DFT results

At the HSE06 on r2SCAN geometries level, an O atom (bonded to 3 In and 1 Zn; 2.85 Å from the defect) at interstitial H (charge +1; as a hydroxyl; nearest metals In at 2.4 Å, In at 2.6 Å, Zn at 2.8 Å, Zn at 2.8 Å and Ga at 2.8 Å) in amorphous InGaZnO4 (cooled at 270 K/ps) (remark: such values missed their lab check; a learned potential made the glass) shows a ¹⁷O quadrupolar coupling constant C_Q of 4.17 MHz.